| Crystal | Space group | System | Method | Remark | Result |
|---|---|---|---|---|---|
| the gas-phase dissociative electron attachment e⁻ + ZnEt(OEt) → Zn(OEt)⁻ + C2H5 | - | - | PBE0-D3(BJ)//ωB97X-D3(BJ) | not checked against measurements | thermochemical threshold energy at 0 K 1.21 eV |
| InGaZnO4 (amorphous) | - | In atom (with a share of the trapped electrons; neighbours O at 2.09 and 2.35 Å; nearest metal Zn at 2.77 Å; 1.39 Å from the defect) at an O vacancy (charge 0; the missing O was bonded to 2 In and 2 Zn; nearest metals In at 1.4 Å, Zn at 1.8 Å, In at 2.4 Å, Zn at 2.8 Å and In at 3.8 Å) | HSE06 ΔSCF on r2SCAN geometries | not checked against measurements; a learned potential made the glass | core-level In 3d binding-energy shift (relative to its element's mean in the defect-free film) -0.25 eV |
| amorphous Al2O3 with 7.2 OH per nm² | - | reaction O-H* + MoCl5 → O-MoCl4* + HCl at a full inhibitor layer of hexafluoroacetylacetone (enol) (bound by Hhfac + OH* → C5HO2F6* + H2O; 2.7 per nm²), less one molecule per cell,, 1.11 nm² cell | rev-vdW-DF2//r2SCAN+rVV10 | not checked against measurements; one patch of a glass that a learned potential made; the slab has a lower form | transition-state energy (relative to the separated reactants) 0.05 eV; activation barrier (from the adsorbed state) 0.62 eV; shift of the transition-state energy by the inhibitor (inhibited less uninhibited surface, each at its best site) 1.06 eV; reaction energy (from the separated reactants to the adsorbed products) 0.01 eV; reaction energy (from the separated reactants to the separated products) -0.29 eV |
| gaseous Ga2(C7H17N2)2H4 (C7H17N2 has SMILES CN(C)CC(C)(C)C[NH-]) | - | from the crystal with space group P21/c, 2 formula units per primitive cell | rev-vdW-DF2 | - | dipole moment 0.00 D; mean Ga-N bond length 2.015 Å |
| Ru | P63/mmc | Al on Ru's site at the coherent twin boundary on (10-11) | DFT (r2SCAN) | not checked against measurements | segregation energy (on the tighter site in the fault plane, negative if bound) -0.422 eV |
| a-SiO2 slab with 4.1 surface OH per nm² | - | reaction [C2H3O2]* + MoF6 → F* + [C2H3O2]MoF5 at a full inhibitor layer of acetic acid (bound by AcOH + OH* → C2H3O2* + H2O; 3.4 per nm²), less one molecule per cell,, simulation cell cross-section 1.45 nm² | rev-vdW-DF2//r2SCAN+rVV10 | not checked against measurements; from a constrained structure, not a true saddle; one patch of a glass that a learned potential made; the slab has a lower form | transition-state energy (relative to the separated reactants) 0.69 eV; activation barrier (from the adsorbed state) 0.77 eV |
| wz-AlN:Mg,V with 4.17% Mg and 2.08% V as percentages of all cation sites | - | fully relaxed, one Al45Mg2VN48 SQS, uniform switching through the layered hexagonal (P6_3/mmc) structure | DFT (r2SCAN) | not checked against measurements | switching barrier 203.4 meV per formula unit; energy of the reversed state relative to the start, with the dopants left in place 0.8 meV per formula unit; spontaneous polarization (half the charge switched along c) 133.3 μC/cm² |
| rutile GeO2 | P42/mnm | vacancy on the germanium sublattice next to a silicon-on-germanium substitution (V_Ge–Si_Ge), q = -4, point group C1, approximately Cs | RPBE at r2SCAN's lattice | - | bond length Si-O (the shortest at the defect) 1.663 Å |
| In2O3 (amorphous) | - | O atom (bonded to 4 In at 2.10 to 2.29 Å), quenched structure 4, no defects | DFT (r2SCAN) | such values missed their lab check; a learned potential made the glass | quadrupole coupling C_Q of ¹⁷O 2.32 MHz; field-gradient asymmetry η 0.70 |
| Al3Ta | I4/mmm | stoichiometric crystal, D022 structure | RPBE + transition-state theory with r2SCAN vibrations | the same calculation in r2SCAN missed its lab check on diffusion in compounds; a lower path may exist | Arrhenius activation energy at 300 °C of the net-transport (not tracer) diffusivity of whole formula units (in the basal plane) 3.60 eV; log10 of the net-transport (not tracer) diffusivity of whole formula units in cm²/s at 100 °C (in the basal plane) -48.7; log10 of the net-transport (not tracer) diffusivity of whole formula units in cm²/s at 300 °C (in the basal plane) -31.7; log10 of the net-transport (not tracer) diffusivity of whole formula units in cm²/s at 400 °C (in the basal plane) -27.0 |
| zinc blende AlN with Ca on 4.17% of the cation sites and Ti on 4.17% of the cation sites | - | stress-free, one quasi-random Al44Ca2Ti2N48 cell | HSE06 on r2SCAN+rVV10 geometries | this method missed its lab check | calculated band gap (counting any defect levels) 3.08 eV |
| Br/Cu(111) with 9.1 Br atoms nm⁻² adsorbed on the originally clean surface | - | 0.66 nm^2 surface supercell | RPBE//r2SCAN+rVV10 | a rebuilt layer, which a real surface needn't reach; r2SCAN+rVV10 missed its lab check on level shifts | work function 6.16 eV; change in work function from the unmodified surface 1.50 eV |
| Al-N scission by HO2⁻(aq) (no O-O scission in the anion, AlN modeled as the cluster Al(OH)2(H2O)-NHAl(OH)2(H2O)) | - | 3 additional explicit H₂O, etchant at 1 mol L⁻¹, path starting with binding of the new group at the metal center | r2SCAN-D4/SMD//B3LYP-D4 | this method missed its lab check; includes the metal's uptake of water; the metal may hold too few waters; forms with a further bridge, which can be much lower, were left out | Gibbs energy of the reactant complex relative to the separated reactants (25 °C) -58.6 kJ/mol; Gibbs energy of the first transition state relative to the separated reactants (Al-O forms and 2 H transfers, 25 °C) -18.1 kJ/mol; Gibbs energy of the intermediate relative to the separated reactants (with the bond whole and a new group other than water on the metal, 25 °C) -49.4 kJ/mol; Gibbs energy of the second transition state relative to the separated reactants (Al-N breaks, 25 °C) 3.6 kJ/mol; Gibbs energy of the product complex relative to the separated reactants (25 °C) -82.1 kJ/mol |
| c-BN | - | phosphorus-on-nitrogen substitution (P_N), electrically neutral | DFT-PBEsol | - | distance from P to B (the 4 nearest B) 1.77 Å; stretching force constant between P and B (the 4 nearest B) 24.7 eV/Å² |
| amorphous SiOC (9 at.% C, no H, modeled as Si42C10O64) | - | one H2 molecule, at one supercell's bottleneck, ringed by 6 Si, 1 C and 5 O atoms and centred 1.72 Å from the nearest atom of the empty host, with a closest H–O contact of 2.18 Å | transition-state theory on r2SCAN+rVV10 | not checked against measurements; the glass is a bond-switching model; uncertain by an order of magnitude or more; a real film may be far more permeable | log10 of the permeability in mol/(m s Pa) (that cell's, dilute gas, 25 °C) -32.2; log10 of the permeability in mol/(m s Pa) (that cell's, dilute gas, 200 °C) -25.3; log10 of the permeability in mol/(m s Pa) (that cell's, dilute gas, 400 °C) -21.7; log10 of the permeability in mol/(m s Pa) (that cell's, dilute gas, 900 °C) -18.0 |
| amorphous ternary In-Zn-O oxide, In:Zn = 1:5 by atom count | - | - | hybrid DFT (HSE06) | a learned potential made the glass | share of the highest filled state on In 1 %; share of the highest filled state on Zn 19 %; share of the highest filled state on O 80 % |
| MeNH2 adsorbed on bare Rh(111) | - | intact molecule, surface coverage 1.01 nm^-2 | vdW-DF2 | the same calculation in r2SCAN+rVV10 missed its lab check | adsorption energy (negative if bound) -1.03 eV |
| the asymmetric 52.2° grain boundary (5 -11 3)/(-5 -9 7) (Σ31) in fluorite CoSi2 | - | - | LAK + Landauer transport | the same calculation in r2SCAN missed its lab check on pure metals' clean boundaries; may depend on the cell's size | specific resistance 2.36 fΩ m²; mean electron reflection probability (incident from the (5 -11 3) grain) 65.2 %; mean electron reflection probability (incident from the (-5 -9 7) grain) 65.9 %; Landauer conductance per area 0.2777 ×10¹⁵ S/m² |
| otherwise H-passivated 4H-SiC(000-1) surface with bilayer-high steps | - | reaction Br* + H* → HBr(g) (recombinative desorption) at two neighbouring atoms of a step's edge (Si-Br and Si-H), periodic surface cell, 2.62 nm² | HSE06-D3(BJ)//r2SCAN+rVV10 | r2SCAN+rVV10 missed its lab check on barriers; a spin crossing wasn't calculated; the saddle may be that of another motion | activation barrier 4.11 eV; reverse barrier (from the adsorbed products) 0.08 eV |
| unsupported (111) nanosheet comprising 5 cationic layers of m-Hf0.5Zr0.5O2 (P21/c) | - | alternating Hf/Zr layers, coverage of 1 NH3 per 49 Å² surface cell on each side | one-shot HSE06 on r2SCAN+rVV10 orbitals and geometries | not checked against measurements | surface energy (mean of both faces, relative to the crystal and free NH3 at 0 K) 0.87 J/m²; energy relative to the bulk monoclinic (P21/c) phase and free NH3 at 0 K 266.2 meV per cation; energy change from the bare film (per NH3 taken up, negative if favorable) -1.294 eV |
| 5-layer stack of WSe2 in AbA BcB AbA BcB CbC stacking | - | anion positions in capital letters, lowest atomic plane first | DFT (LDA) | not checked against measurements | calculated band gap 0.97 eV |
| second transition state in the aqueous cleavage of the Si-O bond of Si(CH2NH2)(OH)2-OSiH3 (a cluster model of a low-k film or a silane's monolayer) by OH⁻ | - | 3 further explicit waters, etchant at 1 mol/L, associative path; at this point: Si-O breaks | B3LYP-D4/C-PCM | - | Si-O distance (bond to the leaving group) 2.258 Å; magnitude of the imaginary frequency 152 cm-1 |
| zinc-blende SiGe | - | chromium-on-silicon substitution (Cr_Si), ordered alloy, lowest-energy configuration for each charge state | DD-r2SCAN | not checked against measurements | relaxation volume (charge -1, Fermi level at the valence band top) 5.1 Å³; relaxation volume (charge -1, Fermi level at the conduction band bottom) 7.8 Å³; slope of the formation energy with tensile biaxial strain in the (001) plane (charge -1, Fermi level at the valence band top, minimum over orientations) -78 meV/%; slope of the formation energy with tensile biaxial strain in the (001) plane (charge -1, Fermi level at the valence band top, maximum over orientations) -15 meV/%; slope of the formation energy with tensile strain under uniaxial stress along [110] (charge -1, Fermi level at the valence band top, minimum over orientations) -84 meV/%; slope of the formation energy with tensile strain under uniaxial stress along [110] (charge -1, Fermi level at the valence band top, maximum over orientations) 9 meV/% |
| gaseous FeI(CO)3⁺ | - | quintet, cation of: tricarbonyliodoiron | ωB97M-V//ωB97X-D3(BJ) | a ground state's spin is unsure | electronic energy of the triplet relative to the quintet 0.32 eV |
| phi-AgIn2 | - | orientation-averaged, single crystal, diffuse surface scattering (p = 0) | PBEsol + a Boltzmann size-effect model | not checked against measurements; its bulk resistivity comes from a calculation that missed its lab check | thin-film resistivity at 295 K (5 nm thick) 18.6 μΩ cm; thin-film resistivity at 295 K (10 nm thick) 14.2 μΩ cm; thin-film resistivity at 295 K (20 nm thick) 11.9 μΩ cm; thin-film resistivity at 295 K (50 nm thick) 10.5 μΩ cm |
| indium gallium oxide (amorphous, 3 In per 1 Ga) | - | In atom (bonded to 6 O; 2.62 Å from the defect) at interstitial H (charge -1; as a hydroxyl; nearest metals In at 2.6 Å, In at 2.6 Å, In at 2.6 Å, In at 2.8 Å and In at 3.1 Å) | LAK on r2SCAN geometries | such values missed their lab check, which had only other elements; a learned potential made the glass; it may ionize in a larger cell; metals trap two of the electrons, and in HSE06 such forms are almost never as stable as charge +1; includes a lasting rearrangement of the glass | quadrupole coupling C_Q of ¹¹⁵In -146 MHz |
| gallium zinc oxide (amorphous, 1 Ga per 2 Zn) | - | O atom (bonded to 2 Ga and 2 Zn; 3.01 Å from the defect) at an O vacancy holding two H (charge +2; as one H on metal and a hydroxyl; the missing O was bonded to 2 Ga and 1 Zn; nearest metals Ga at 1.8 Å, Ga at 1.9 Å, Zn at 2.3 Å, Zn at 2.7 Å and Zn at 3.6 Å) | HSE06 on r2SCAN geometries | such values missed their lab check; a learned potential made the glass | quadrupole coupling C_Q of ¹⁷O 2.72 MHz |
| beta-Si3N4 | - | iridium at an interstitial site (Ir_i), M_tot = 1 μ_B at q = -2, M_tot = 0 μ_B at q = -3, metastable state at q = -2 | hybrid DFT (HSE06) | one charge is never the lowest (negative U) | transition level above valence band (-2/-3) 3.81 eV; transition level below conduction band (-2/-3) 1.96 eV |
| (110) boundary between ferroelectric domains with polarizations 180° apart in tetragonal KNbO3 | - | -1% biaxial strain, ⊥ Ps | HSE06 on r2SCAN+rVV10 geometries | not checked against measurements | calculated band gap (of a single domain, on the supercell's k-mesh) 3.01 eV; calculated band gap (with the walls, on the supercell's k-mesh) 3.00 eV; valence band edge relative to a single domain's 0.00 eV; conduction band edge relative to a single domain's -0.01 eV |
| aqueous conversion of [Ni(C2H4NO2)(OH)(H2O)3] (octahedral, triplet, ligand bound by 1 amine N and 1 carboxyl O) to [Ni(C2H4NO2)(OH)(H2O)4] (octahedral, triplet, ligand bound by 1 amine N) | - | balanced by liquid water; ligand, in any protonation state: glycinate | ωB97M-V/SMD//B3LYP-D4 with no outer waters | not checked against measurements | standard Gibbs energy change at 25 °C 32.0 kJ/mol |
| a free-standing (101) film of 8 cation layers cut from polar orthorhombic (Pca21) HfO2 | - | polar axis c, at +3% biaxial strain, bare | HSE06 on r2SCAN+rVV10 geometries | this method missed its lab check; it may have no barrier to the lower form; only metastable; the k-mesh can miss a band edge | ionisation energy (from the bulk band edge, polarization's positive face) 6.50 eV; ionisation energy (from the bulk band edge, polarization's negative face) 8.04 eV |
| threefold-coordinated Ge atom with one dangling bond and three Ge neighbours, near the interface between Al2O3 and Ge(001) | - | 0.7 Å into the Ge from interface 1, the upper (001) face of Ge against Al2O3, total charge 0, reaction: Ge• + H2O → Ge-OH + H | LC-ωPBE | one path at one site in one model; the released atom ends up bonded, not free; the start is hardly a minimum; not checked against measurements | forward barrier 0.01 eV; reaction energy (final less initial state) -0.49 eV |